{"formula": "monoclinic hafnium oxide", "case": "N atom occupying an O lattice site next to a C atom occupying an O lattice site", "xc": "PBE0", "remark": "the host may rearrange around C_O–N_O(+5); the host may rearrange around C_O(+6); C_O(+6) may not be converged; a level of C_O–N_O may be missing", "binding energy E_b for C_O^•••••• + N_O′ ⇌ (C_O-N_O)^••••• (positive if bound) [eV]": 3.23}